Computed values

trigonal Cd3HgSTe3 (P3m1) by PBEsol -> elastic constant C44 11.81 GPa, Poisson's ratio (Hill average) 0.360, longitudinal speed of sound in a polycrystal 3.163 km/s, transverse speed of sound in a polycrystal 1.479 km/s, elastic Debye temperature 156.5 K
orthorhombic TaTiSi2 (Pmn21) by PBEsol -> density of states within about 0.2 eV of the Fermi level 0.503 states/eV per atom, shear modulus (Hill average) 106.2 GPa, Young's modulus (Hill average) 267.1 GPa, Poisson's ratio (Hill average) 0.257, longitudinal speed of sound in a polycrystal 6.351 km/s, transverse speed of sound in a polycrystal 3.632 km/s
monoclinic InScGaY2N5 (Cm) by HSE06 -> calculated band gap 2.6 eV
tetragonal La2TiNbGe2 (P-4m2), +1% biaxial strain in the (001) plane by MACE-MPA-0 (machine-learned potential) -> energy relative to the unstrained cell 1.659 meV/atom, mean in-plane stress, positive in tension 1.117 GPa
monoclinic In2Ga2AsP2Sb (P2), +2% biaxial strain in the (100) plane, other dimensions held by r2SCAN -> energy relative to the unstrained cell 8.920 meV/atom, mean in-plane stress, positive in tension 2.661 GPa
rhombohedral Sr2LaRuO6 (R-3) by MACE-MPA-0 (machine-learned potential) (remark: not the ground state) -> elastic constant C44 30.24 GPa, highest zone-centre vibration of the computed cell 690.6 cm⁻¹, Poisson's ratio (Hill average) 0.361, longitudinal speed of sound in a polycrystal 5.373 km/s, transverse speed of sound in a polycrystal 2.506 km/s, elastic Debye temperature 339.7 K
ScGaZnO4 (R3m) by LDA -> calculated band gap 2.5 eV
Ti4AgInN2 (P-6m2) by PET-OMat-S (machine-learned potential) -> shear modulus (Hill average) 72.52 GPa, Young's modulus (Hill average) 183.7 GPa, elastic constant C11 243.4 GPa, elastic constant C12 70.73 GPa, elastic constant C13 81.25 GPa, elastic constant C33 227.1 GPa
AuAgSn (Imm2) by LDA -> density of states within about 0.4 eV of the Fermi level 0.331 states/eV per atom
hexagonal SiSn (P63mc), -1% biaxial strain in the (0001) plane by HSE06 -> lowest optical phonon at the zone centre (negative if imaginary) 30.82 cm⁻¹
AgPbBi (C2/m) by HSE06 -> volume 29 Å³/atom
monoclinic Sr2TaNbO7 (Cm) by PBEsol -> mean electronic relative permittivity 3.390, long-wavelength refractive index (mean over directions) 1.841
orthorhombic Hf2SnGeO8 (C222) by r²SCAN+D3(BJ) -> calculated smallest direct gap 3.761 eV
tetragonal Sr4Ti3O10 (I4/mmm), +1.6% biaxial strain in the (110) plane by MACE-MPA-0 (machine-learned potential) -> energy relative to the unstrained cell 5.853 meV/atom, mean in-plane stress, positive in tension 4.381 GPa
tetragonal HfCd (P4/nmm) by optPBE-vdW -> volume 22 Å³/atom
trigonal Zr2O (P-3m1) by PBEsol -> elastic constant C13 114.8 GPa, elastic constant C33 303.1 GPa, elastic constant C44 86.29 GPa, Poisson's ratio (Hill average) 0.283, longitudinal speed of sound in a polycrystal 6.467 km/s, transverse speed of sound in a polycrystal 3.559 km/s
CdZn2S3 (Imm2) by M06-2X -> calculated band gap 5.4 eV
rhombohedral Al7P4Sb3 (R3m) by LDA -> calculated band gap 0.2 eV
tetragonal HfTiSi2S8 (I-4m2), -1.5% uniaxial strain along [100] by PBEsol -> lowest optical phonon at the zone centre (negative if imaginary) -61.40 cm⁻¹
rhombohedral Cu5NiSn3Sb3 (R3) by PET-OMat-S (machine-learned potential) -> shear modulus (Hill average) 27.03 GPa, Young's modulus (Hill average) 72.70 GPa, highest zone-centre vibration of the computed cell 219.8 cm⁻¹, energy of mixing from Ni2SnSb and Cu2SnSb in the P-6m2 structure -1.832 meV/atom, Poisson's ratio (Hill average) 0.345, longitudinal speed of sound in a polycrystal 3.792 km/s
Y4N3 (Pm-3m) by HSE06 -> density of states within about 0.2 eV of the Fermi level 0.304 states/eV per atom
tetragonal Ag2CdZrTe4 (I-42m) by HSE06 -> volume 34 Å³/atom
tetragonal BeSiSb2 (I-42d) by HISS+SOC -> calculated band gap 0.9 eV
hexagonal CsBeP (P63/mmc) by LMBJ -> calculated band gap 1.2 eV
trigonal SnSi2Ge3 (P3m1) by PBEsol -> volume 23 Å³/atom
rhombohedral Y2In2GaN5 (R-3m), -0.75% biaxial strain in the (10-10) plane by CHGNet 0.3.0 (machine-learned potential) (remark: without LO-TO splitting) -> top optical phonon 556 cm-1
Li2LaRhO4 (P2/m) by SevenNet-l3i5 (machine-learned potential) -> bulk modulus 72 GPa
ZrHf2C2 (Immm) by PBEsol -> lowest optical phonon at the zone centre (negative if imaginary) 157.3 cm⁻¹, electron-phonon coupling constant λ 0.333, electrons' mean free path at 300 K 7.055 nm
orthorhombic nickel monogermanide (Pnma), +1.6% biaxial strain in the (010) plane by HSE06 -> energy relative to the unstrained cell 3.369 meV/atom
trigonal Al6As5N (P31m) by optB86b-vdW (remark: doubtful: it includes the strain energy of another functional's geometry) -> energy of formation -0.6 eV/atom
rhombohedral Ca2ScTaO6 (R-3) by PBEsol (remark: without LO-TO splitting) -> top optical phonon 819 cm-1
In2Ga2PAs3 (P3m1) by LDA -> lowest optical phonon at the zone centre (negative if imaginary) 38.26 cm⁻¹